Calculated properties

Q: What does r2SCAN give for ScPtBi in F-43m?
A: The mean atomic volume is 23 A^3/atom.

Q: What does r2SCAN give for SnSi6C in #6?
A: The enthalpy of formation is 0.3 eV/atom.